First-principles data

Within r2SCAN meta-GGA, Sr₂Np₂O₇ in P2₁/m is found to have an average self-force constant of Sr of 116 N/m, an average self-force constant of Np of 497 N/m and an average self-force constant of O of 152 N/m. Within r²SCAN+rVV10, WMo3Te2Se6 in P3m1 is found to have an average self-force constant of W of 348 N/m, an average self-force constant of Mo of 320 N/m, an average self-force constant of Te of 182 N/m and an average self-force constant of Se of 186 N/m. Within r²SCAN+rVV10, RhBr₃ in C2/m is found to have an average self-force constant of Rh of 273 N/m and an average self-force constant of Br of 108 N/m. Sr₁₁In₃Ga₄ in Fm3̄m was studied in r2SCAN meta-GGA, where its average self-force constant of Sr equals 41 N/m, its average self-force constant of In equals 38 N/m and its average self-force constant of Ga equals 61 N/m. Within r2SCAN meta-GGA, orthorhombic Y₂TiO₅ in Pnma is found to have an average self-force constant of Y of 216 N/m, an average self-force constant of Ti of 496 N/m and an average self-force constant of O of 200 N/m. Cs₃AuTe₂ in R3̄c was studied in r²SCAN+rVV10, where its average self-force constant of Cs equals 23 N/m, its average self-force constant of Au equals 94 N/m and its average self-force constant of Te equals 74 N/m. Ag₃ZnF₆ in P2₁/c was studied in r2SCAN meta-GGA, where its average self-force constant of Ag equals 100 N/m, its average self-force constant of Zn equals 170 N/m and its average self-force constant of F equals 76 N/m. Within r²SCAN+rVV10, AgMn₂InSe₄ in I4̄2m is found to have an average self-force constant of Ag of 51 N/m, an average self-force constant of Mn of 102 N/m, an average self-force constant of In of 141 N/m and an average self-force constant of Se of 121 N/m. Within r2SCAN meta-GGA, ZrNbP in Pnma is found to have an average self-force constant of Zr of 172 N/m, an average self-force constant of Nb of 258 N/m and an average self-force constant of P of 187 N/m. Within r2SCAN meta-GGA, ZnBeSe₂ in Pmn2₁ is found to have an average self-force constant of Zn of 114 N/m, an average self-force constant of Be of 105 N/m and an average self-force constant of Se of 153 N/m. Within r²SCAN+U, Ba₂NiUO₆ in Fm3̄m is found to have an average self-force constant of Ba of 89 N/m, an average self-force constant of Ni of 160 N/m, an average self-force constant of U of 678 N/m and an average self-force constant of O of 144 N/m. Within r2SCAN meta-GGA, AgCu₂PSe₄ in I4̄2m is found to have an average self-force constant of Ag of 47 N/m, an average self-force constant of Cu of 61 N/m, an average self-force constant of P of 212 N/m and an average self-force constant of Se of 128 N/m.